Calculated properties

Q: What does r²SCAN+rVV10 give for the etch step (*O)SiCl3 + HCl(g) + H2O(g) → *OH + H2O(g) + SiCl4(g) (HCl breaking the last Si-O back bond, with H2O as the proton's relay; once the site has reacted with 2 HCl) on hydroxylated α-cristobalite SiO2(101) (4.9 OH/nm², single silanols) (supercell cross-section 1.63 nm²) (remark: a proton is already shared or passed in the adsorbed state; other bonds change too)?
A: The zero-point contribution to the pre-reaction co-adsorption energy of the two molecules is 0.29 eV.